With r2SCAN, we obtain for Mg2LaTaO6 [#148] a crystal density of 5.998 g/cm3, a mean nearest-neighbour distance of 2.044 angstrom, an a of 5.578 angstrom, a c of 14.32 angstrom and an average Mg-site bond length (6 nearest neighbors) of 2.165 angstrom.
Calculations on Mg2CdSc6Hg3 [#65] with r2SCAN yield a crystal density of 6.533 g/cm3, a mean nearest-neighbour distance of 3.028 angstrom, an a of 5.039 angstrom, a b of 15.14 angstrom, a c of 6.880 angstrom and an average Hg-site bond length (8 nearest neighbors) of 3.031 angstrom.
Calculations on CaAg5 [#191] with r2SCAN yield a crystal density of 7.724 g/cm3, a mean nearest-neighbour distance of 2.867 angstrom, an a of 5.560 angstrom, a c of 4.653 angstrom and an average distance from the Ag site to its first coordination shell of 2.811 angstrom.
Calculations on PdSi2 [#140] with r2SCAN yield a crystal density of 6.039 g/cm3, a mean nearest-neighbour distance of 2.453 angstrom, an a of 5.761 angstrom, a c of 5.387 angstrom and an average Pd-site bond length (10 nearest neighbors) of 2.605 angstrom.
Calculations on Hf2ZrSiO8 [#82] with r2SCAN yield a crystal density of 7.878 g/cm3, a mean nearest-neighbour distance of 1.880 angstrom, an a of 4.945 angstrom, a c of 10.42 angstrom, a mean Zr–neighbor distance (4 nearest neighbors) of 2.031 angstrom and a mean Hf–neighbor distance (4 nearest neighbors) of 2.077 angstrom.
Calculations on ordered Mg0.5Zn0.5Se [#8] with r2SCAN yield a crystal density of 4.199 g/cm3, a mean nearest-neighbour distance of 2.485 angstrom, an a of 13.61 angstrom, a b of 4.096 angstrom, a c of 7.130 angstrom and a cell angle beta (conventional cell) of 99.86 deg.
With r2SCAN, we obtain for TiGe3N4O2 [#1] a crystal density of 4.032 g/cm3, a mean nearest-neighbour distance of 1.791 angstrom, an a of 5.206 angstrom, a b of 5.601 angstrom, a c of 5.610 angstrom and a mean Ge–neighbor distance (4 nearest neighbors) of 1.815 angstrom.
With HSE06, we obtain for K2SeCl4 [I4/mmm] a crystal density of 2.266 g/cm3, a mean nearest-neighbour distance of 2.689 angstrom, an a of 7.237 angstrom, a c of 8.367 angstrom and an average Se-site bond length (4 nearest neighbors) of 2.442 angstrom.
With r2SCAN, we obtain for Y6CN2O3 [#12] a crystal density of 5.917 g/cm3, a mean nearest-neighbour distance of 2.425 angstrom, an a of 5.982 angstrom, a b of 10.36 angstrom, a c of 5.971 angstrom and a cell angle beta (conventional cell) of 109.5 deg.
With r2SCAN, we obtain for Ta4C2PS [P-6m2] a crystal density of 12.41 g/cm3, a mean nearest-neighbour distance of 2.298 angstrom, an a of 3.305 angstrom, a c of 11.47 angstrom and an average Ta-site bond length (3 nearest neighbors) of 2.206 angstrom.
Calculations on Cd5S4Se [R3m] with r2SCAN yield a crystal density of 4.904 g/cm3, a mean nearest-neighbour distance of 2.554 angstrom, an a of 4.191 angstrom, a c of 51.38 angstrom and an average Cd-site bond length (4 nearest neighbors) of 2.568 angstrom.
With PBEsol, we obtain for Zn2LaPtGa [#107] a crystal density of 9.302 g/cm3, a mean nearest-neighbour distance of 2.645 angstrom, an a of 4.228 angstrom, a c of 10.68 angstrom and an average Zn-site bond length (8 nearest neighbors) of 2.773 angstrom.
With HSE06, we obtain for Tl2FBr [#166] a crystal density of 7.204 g/cm3, a mean nearest-neighbour distance of 2.990 angstrom, an a of 4.340 angstrom, a c of 21.52 angstrom and an average Tl-site bond length (3 nearest neighbors) of 2.884 angstrom.
Calculations on Ba4SbI2Cl3 [#8] with r2SCAN yield a crystal density of 3.871 g/cm3, a mean nearest-neighbour distance of 3.247 angstrom, an a of 21.80 angstrom, a b of 4.899 angstrom, a c of 9.115 angstrom and a cell angle beta (conventional cell) of 114.6 deg.
With r2SCAN, we obtain for NaLi2TaO4 [#12] a crystal density of 5.451 g/cm3, a mean nearest-neighbour distance of 2.024 angstrom, a b of 3.107 angstrom, a c of 5.585 angstrom, a cell angle beta (conventional cell) of 109.9 deg and a mean Na–neighbor distance (6 nearest neighbors) of 2.324 angstrom.
With r2SCAN, we obtain for Ir2C [#58] a crystal density of 18.20 g/cm3, a mean nearest-neighbour distance of 2.033 angstrom, an a of 4.705 angstrom, a b of 4.821 angstrom, a c of 3.189 angstrom and an average Ir-site bond length (3 nearest neighbors) of 2.089 angstrom.